Calculated properties

- RbAuUSe3 in Cmcm, orthorhombic, (011) surface plane, Au-terminated, with Se beneath: r²SCAN+rVV10 U magnetic moment (topmost sites, within atomic spheres) 2.04 μB
- SrNi2As2 in I4/mmm, tetragonal, (001) surface plane, terminated by half a layer of Sr, with As beneath: DFT-r2SCAN mean tensile surface stress (τ_11 + τ_22)/2 0.8 N/m
- La2WO6 in Pmn21, neutral O vacancy, site 2a at 0 0.01 0.54, O-rich: DFT-r2SCAN defect formation enthalpy ΔH_f 5.1 eV
- Hf0.886Zr0.114S2 in P-3m1, trigonal, random substitutional alloy: r²SCAN+rVV10 E_f -1.8 eV atom⁻¹
- (Cu0.95In0.05)2O in Pn-3m, cubic, random substitutional alloy: DFT-r2SCAN (remark: The cell didn't keep the structure that is given, since its atoms moved up to 1.3 Å from their sites, so its values are those of a distorted form) energy of mixing 0.4 meV/atom, interaction parameter of mixing Ω_mix 0.014 eV per shared site, volumetric mass density 6.30 g/cc, (V − V_Vegard)/V_Vegard -0.5 %
- InAl2As3 in Cc, monoclinic, Al(i): DFT-HSE06 (remark: further charges may be stable) triple donor level (+3/+2) above E_v 0.89 eV, triple donor level (+3/+2) below E_c 1.14 eV, double donor level (+2/+1) above E_v 1.21 eV, double donor level (+2/+1) below E_c 0.83 eV, donor level (+1/0) above E_v 2.02 eV, donor level (+1/0) below E_c 0.01 eV
- brannerite-type zinc metavanadate, Vac(V): DFT-HSE06 (remark: further charges may be stable) donor level (+1/0) above E_v 1.53 eV, donor level (+1/0) below E_c 2.45 eV, acceptor level (0/−1) above E_v 1.61 eV, acceptor level (0/−1) below E_c 2.37 eV, transition level (−1/−5) above E_v 2.69 eV, transition level (−1/−5) below E_c 1.29 eV
- rutile titanium(IV) oxide, Cu interstitial migration, +2 charge state, unpaired electrons: 1: DFT-HSE06 (remark: this method missed its lab check) migration energy along the [0 0 1] direction 0.31 eV
- CuSnIrS4 in Imma, orthorhombic, (103) surface plane, terminated by 2 S, with Cu, SnIr2 and 2 S beneath: DFT-r2SCAN WF 5.0 eV
- CdGaSbS in R3m, rhombohedral, V(Cd): DD-RSH-CAM acceptor level (0/−1) above E_v 0.03 eV, acceptor level (0/−1) below E_c 0.99 eV, double acceptor level (−1/−2) above E_v 0.12 eV, double acceptor level (−1/−2) below E_c 0.89 eV
- GeAt4O12 in P-1, triclinic, F(O), 2i Wyckoff site with reduced coordinates (0.27, 0.11, 0.55): r²SCAN with HSE06 band edges number of unpaired electrons in the +1 charge state 0.00, number of unpaired electrons in the 0 charge state 1, number of unpaired electrons in the -1 charge state 0.00
- chalcopyrite silver gallium diselenide in I-42d, tetragonal, V(Ga): r²SCAN with HSE06 band edges (remark: further charges may be stable) number of unpaired electrons in the +2 charge state 1, number of unpaired electrons in the -1 charge state 0.00, number of unpaired electrons in the -2 charge state 1, number of unpaired electrons in the -3 charge state 0.00
- TbHo3S6 in P21/m, monoclinic, Cl(S), 2e position (0.81, 0.25, 0.25), grown under conditions most conducive to this defect: r²SCAN with HSE06 band edges formation energy for E_F in the middle of the band gap -0.68 eV
- half-Heusler MgNiBi, (110) surface plane, MgNiBi-terminated, with MgNiBi beneath: DFT-r2SCAN WF 4.2 eV
- potassium tetrabromogallate in R3c, rhombohedral, (11-20) surface plane, terminated by 2 Br, with Br beneath, from the bulk band edges: r²SCAN+rVV10 electron affinity χ 3.3 eV
- barium aluminum oxide in P212121, orthorhombic, (101) surface plane, O-terminated, with 2 Al beneath and, on the other side, Ba4O4-terminated, with O beneath: DFT-r2SCAN mean specific surface energy 1.33 J/m^2, E − E_VBM of occupied surface states 0.73 eV, mean direction-averaged surface stress (tensile positive) 0.2 N/m